Simulation summary

## amorphous SiO2 slab bearing 4.1 OH per square nanometer of surface, band of the skeletal bend at Si bonded to C and three O (mixed with the antisymmetric Si-O stretch of O bonded to C and Si; one mode per cell) at the reacting site after the step O-H* + Si(nPr)(OMe)3 → O-Si(nPr)(OMe)2* + MeOH, slab model with a cell area of 1.5 nm²
GGA-PBEsol results
remark: not checked against measurements; one small patch, and a learned potential made the glass; the product may have lower forms; rough, from few k-points
total in-plane IR intensity per cell (both components added): 170 km/mol

## H-terminated Si(100)-(2×1) (one H per dimer atom), band of the Si-H stretch of SiH bonded to three Si (2 modes per cell) at the reacting site before the step Si-H* + SiMe3Cl → Si-SiMe3* + HCl, slab model with a cell area of 1.2 nm²
GGA-PBEsol results
remark: not checked against measurements
IR intensity per cell with the field normal to the surface: 28 km/mol

## (0001)-oriented β-Si3N4 with 6.0 NH2 and 6.0 NH surface species per nm², band of the antisymmetric C-H stretch of CH3 bonded to N (the lower in wavenumber of 2 such; 2 modes per cell) at the reacting site after the step N-H* + Hf(NEtMe)4 → N-Hf(NEtMe)3* + HNEtMe, slab model with a cell area of 1.5 nm²
GGA-PBEsol results
remark: not checked against measurements; the product may have lower forms; rough, from few k-points
total in-plane IR intensity per cell (both components added): 41 km/mol